Calculated properties

Q: What does DFT-HSE06 give for a neutral Se vacancy defect (site 4 of 4) in Mg2Pb5Se7 in P-1, #2 (28-atom cell)?
A: The computed largest eigenvalue gap in the neighborhood of the Fermi level is 0.647 eV and the computed E_gap (HOMO-LUMO) is 0.647 eV.

Q: What does DFT-r2SCAN give for a (110) slab of ZrPtZnIn (about 9 Å thick, with Sn for the outermost In) (remark: doubtful)?
A: The N(E) within ~0.2 eV of EF is 0.218 states/eV per atom.

Q: What does r2SCAN+D3(BJ) give for a neutral Na vacancy in NaTlO2 in P63/mmc (32-atom cell)?
A: The net magnetic moment of the simulation cell (spin only) is 1 μB and the largest atomic spin magnetic moment is 0.102 μB.

Q: What does DFT-PBEsol give for Zn2SnGeAs4 in I-4, #82?
A: The computed E_gap (HOMO-LUMO) is 0.032 eV.

Q: What does DFT-PBEsol give for a Zn dopant on a Sn site (site 1 of 2) in CrPd12Sn3 in P4/mmm, #123 (1 in 6)?
A: The N(E) within ~0.4 eV of EF is 0.731 states/eV per atom, the spin polarization near the Fermi level is 27.78 %, the net magnetic moment of the simulation cell (spin only) is 4.973 μB and the largest atomic spin magnetic moment is 2.732 μB.

Task: estimate the TASK result for CuZn3Ga in Cmcm, #63.
Answer: N(E) within ~0.2 eV of EF 0.180 states/eV per atom

Task: estimate the DFT-HSE06 result for a Pb dopant on a Sn site in SnHgS2 in P-3m1, #164 (1 in 9).
Answer: computed largest eigenvalue gap in the neighborhood of the Fermi level 0.569 eV and computed E_gap (HOMO-LUMO) 0.077 eV

Q: What does MS-PBEl give for Ba2SrCl6(110) surface in Immm, #71 (8.2 Å film)?
A: The EA is 1.15 eV.

Task: estimate the mBEEF result for 6R-tantalum(IV) selenide.
Answer: N(E) within ~0.4 eV of EF 0.538 states/eV per atom

Task: estimate the GAM result for a neutral Cu-on-Ti antisite defect (next to 5 Al, 7 Cu and 4 Ti) in TiCuAl in Amm2, #38 (36-atom cell).
Answer: N(E) within ~0.4 eV of EF 0.893 states/eV per atom, spin polarization near the Fermi level -1.25 %, net magnetic moment of the simulation cell (spin only) 5.532 μB and largest atomic spin magnetic moment 0.639 μB

Task: estimate the DFT-r2SCAN result for Cd substituting for Al (site 1 of 2) in RuNiCu2Al4 in Amm2 (1 in 16).
Answer: N(E) within ~0.4 eV of EF 0.297 states/eV per atom

Q: What does PBEsol+DMFT give for a Fe dopant on a Mo site (site 3 of 3) in WMo3Se4Te4 in Pmm2, #25 (1 in 6)?
A: The largest long-lived d-shell local moment in the paramagnetic state is 0.213 μB and the largest instantaneous d-shell magnetic moment is 1.787 μB.

Q: What does DFT-PBEsol give for a neutral Al vacancy in MnAl2 in Fddd (24-atom cell, Al-rich)?
A: The E_f is 2.27 eV.

Q: What does r2SCAN+rVV10 give for a P dopant on an O site (site 4 of 4) in SrVSi2O7 in Cmcm, #63 (1 in 28) (remark: doubtful: it includes the strain energy of another functional's geometry)?
A: The substitution energy is 6.95 eV.

Q: What does DFT-r2SCAN give for Ga substituting for In in antiperovskite Sc3InN in Pm-3m (1 in 7)?
A: The N(E) within ~0.4 eV of EF is 0.453 states/eV per atom.

Q: What does WC give for a neutral Ba vacancy defect (6-fold site) in Ba4BiI5 in Immm, #71 (30-atom cell)?
A: The net magnetic moment of the simulation cell (spin only) is 2 μB and the largest atomic spin magnetic moment is 0.432 μB.

Q: What does DFT-HSE06 give for MnFeGa(110) surface in I4mm, #107 (9.2 Å film) (remark: doubtful: it includes the strain energy of another functional's geometry)?
A: The surface energy per unit area is 0.32 J/m2.

Q: What does DFT (LDA) give for the (010) surface of Al3B2P4As in Cm (3.6 Å film)?
A: The computed smallest valence-to-conduction band gap at the same k-point is 1.712 eV.

Q: What does DFT-HSE06 give for Si substituting for As in H6AsNO4 in I-42d (1 in 4) (remark: doubtful: the cell's symmetry or starting geometry may have kept it from a lower structure)?
A: The largest atomic spin magnetic moment is 0.211 μB.

Q: What does BEEF-vdW give for YbFe4Ge2 in P42/mnm, #136 (remark: 4f moments left out)?
A: The total magnetic moment per atom is 0.66 μB per atom.

Q: What does DFT-r2SCAN give for LaInOSe2(110) surface in Aem2, #39 (10.6 Å film)?
A: The ionization potential (IP) is 5.62 eV.

Task: estimate the DFT-HSE06 result for a (100) slab of AgCu4Al2 (about 8 Å thick (on the ordered crystal's own axes), with Ni for the outermost Ag).
Answer: N(E) within ~0.2 eV of EF 0.293 states/eV per atom

Q: What does DFT-HSE06 give for a 2D slab of SnFBr in P21/m, #11 (3 layers) (remark: doubtful: the cells may differ in a second way, such as a distortion that only some of them made, so their differences needn't come from the stated change)?
A: The ionization potential (IP) is 6.08 eV.

Task: estimate the DFT-PBEsol result for a neutral S vacancy defect in a sheet of germanium(II) sulfide (32-atom cell).
Answer: computed largest eigenvalue gap in the neighborhood of the Fermi level 1.376 eV and computed E_gap (HOMO-LUMO) 1.376 eV